When a Ga atom (bonded to 4 O; 1.75 Å from the defect) at an O vacancy (charge +2; the missing O was bonded to 1 In and 2 Ga; nearest metals Ga at 1.7 Å, Ga at 1.8 Å, In at 2.1 Å, Ga at 2.9 Å and Ga at 3.2 Å) in amorphous In-Ga oxide (In:Ga = 1:1) is calculated with LAK on r2SCAN geometries (remark: such values missed their lab check; a learned potential made the glass; includes a lasting rearrangement of the glass), the quadrupole coupling C_Q of ⁷¹Ga is 17.1 MHz.
We ran transition-state theory with Eckart tunneling on ωB97M-V//ωB97X-D3(BJ) on the ligand-exchange pathway from MoO2I2 + SiCl4 to MoO2ClI + SiCl3I in the gas phase (remark: not checked against measurements) and found that its log10 of the reaction probability per collision (100 °C, high-pressure limit) is -24.0, its log10 of the reaction probability per collision (200 °C, high-pressure limit) is -20.1, its log10 of the reaction probability per collision (300 °C, high-pressure limit) is -17.6 and its log10 of the reaction probability per collision (400 °C, high-pressure limit) is -15.8.
We ran DFT (r2SCAN) on an In atom (bonded to 6 O; 3.95 Å from the defect) at an O vacancy with one H 2.5 Å away (charge -1; as H on metal; the missing O was bonded to 4 In; the metals nearest to the vacant site are In at 1.9 Å, In at 2.0 Å, In at 2.0 Å, In at 2.4 Å and In at 3.7 Å) in amorphous In-Ga-Zn-O (In:Ga:Zn = 4:1:1) (remark: not checked against measurements; a learned potential made the glass; the structure isn't a minimum in HSE06; it may ionize in a larger cell; metals trap two of the electrons, and in HSE06 such forms are almost never as stable as charge +1; includes a lasting rearrangement of the glass; without the cell's charged background, about 0.2 eV higher per unit of positive charge; with the core hole its sign may differ) and found that its initial-state In 1s binding-energy shift (relative to its element's mean in the defect-free film) is -0.35 eV and its initial-state In 1s binding-energy shift (relative to the same atom without the defect) is 0.22 eV.
When an O vacancy with added 2 H near the interface of amorphous HfO2 on amorphous SiO2 (1.5 Å into the amorphous SiO2 from interface 1) is calculated with HISS (remark: one site in one model; not checked against measurements), the binding energy (positive if bound) relative to 2 free H atoms (charge +2 before and after) is 5.24 eV, the binding energy (positive if bound) relative to 2 free H atoms (charge +1 before and after) is 4.82 eV and the binding energy (positive if bound) relative to 2 free H atoms (Fermi level at mid-gap of amorphous HfO2) is 5.24 eV.